1. LuScS<sub>2</sub> (space group P-3m1): r²SCAN ρ<sub>calc</sub> 6.23 g/cm3, decomposition energy (negative if stable) 79 meV per atom, cohesive energy 5.58 eV atom⁻¹, total density of states (TDOS) at E<sub>F</sub> 0.52 per eV per atom